Computed values

| Compound | Space group | Case | Method | Remark | Result |
|---|---|---|---|---|---|
| orthorhombic SmCrS$_{3}$(101) surface | Pnma | outermost layer S, subsurface Sm | r²SCAN | 4f moments left out | moment within spheres of topmost atoms (Cr) 2.75 μB |
| Ba2SmReO6 | Fm-3m | (110) surface, ending in 2 O over Ba2SmReO2 | r²SCAN | 4f moments left out | moment within spheres of topmost atoms (Re) 0.37 μB |
| triclinic CuNbO$_{3}$F(001) surface | P$\bar{1}$ | outermost layer O, subsurface F | r²SCAN | - | moment within spheres of topmost atoms (Cu) 0.64 μB |
| rhombohedral Rb$_{2}$Nb$_{6}$VCl$_{18}$(01$\bar{1}$2) surface | R$\bar{3}$ | outermost layer Rb, subsurface Cl | r2SCAN+U | - | moment within spheres of topmost atoms (V) 2.47 μB |
| tetragonal PuIr$_{2}$Si$_{2}$(100) surface | P4/nmm | outermost layer PuIr$_{2}$Si$_{2}$, subsurface PuIr$_{2}$Si$_{2}$ | r²SCAN | - | moment within spheres of topmost atoms (Pu) 4.96 μB |
| cubic double perovskite Sr$_{2}$CrTaO$_{6}$(111) surface | - | outermost layer half a plane of Cr, subsurface SrO$_{3}$ | r2SCAN+U | - | moment within spheres of topmost atoms (Cr) 2.03 μB |
| LuCo3B2 | P6/mmm | (11-20) surface, ending in half a plane of Co over LuCoB2 | r²SCAN | - | moment within spheres of topmost atoms (Co) 1.67 μB |
| CoTiWO6 | P-31c | (2-1-14) surface, ending in half a plane of O over O, half a plane of O and CoTiW | r2SCAN+U | - | moment within spheres of topmost atoms (Co) 2.48 μB |
| α-Sr$_{2}$Cu(BO$_{3}$)$_{2}$(001) surface | - | outermost layer half a plane of Cu, subsurface O | r²SCAN | - | moment within spheres of topmost atoms (Cu) 0.00 μB |
| triclinic Mn$_{3}$Sb$_{4}$(N$_{2}$H$_{4}$)$_{2}$(OH)$_{2}$S$_{8}$(100) surface | P$\bar{1}$ | outermost layer SbH$_{2}$S, subsurface H | r2SCAN+rVV10 | - | moment within spheres of topmost atoms (Mn) 4.12 μB |
| PdPt3Cu2 | P-3m1 | (10-11) surface, ending in half a plane of Pt over PdCu2 | r²SCAN | - | moment within spheres of topmost atoms (Pd) 0.12 μB |
| tetragonal U$_{3}$Si$_{2}$C$_{2}$(101) surface | I4/mmm | outermost layer Si, subsurface C | r²SCAN | - | moment within spheres of topmost atoms (U) 1.83 μB |